{"compound": "m-zirconium(IV) oxide", "system": "Cl(O)-Ga(Zr), charge -1, spin 1/2, on the O site with 3 Zr at a mean 2.09 Å, about C1 symmetry, nucleus: Zr with 6 O at 2.12 to 2.29 Å and 1 Cl at 2.51 Å, with the most spin", "method": "HSE06", "remark": "hardly checked against measurements for such a metal; this charge is never the stable one; much of the isotropic part may be the PAW potential's error; the isotropic part is numerically unsure by about 3 MHz; the orbital term is left out, and may be large; the isotropic part lacks core polarization", "⁹¹Zr Fermi contact term A_iso [MHz]": 59.3}
{"compound": "hafnium zirconate", "space_group": "Pc", "system": "La(Hf)-V(O), polar orthorhombic phase, Hf and Zr in alternate (001) planes, charge 0, spin 1/2, on the O site with 2 Hf and 1 Zr at a mean 2.11 Å, about C1 symmetry, nucleus: Zr with 6 O at 2.04 to 2.23 Å, with the most spin", "method": "PBEsol on HSE06 geometries", "remark": "the isotropic part is numerically unsure by about 3 MHz; the isotropic part lacks core polarization", "⁹¹Zr Fermi contact term A_iso [MHz]": -92.2}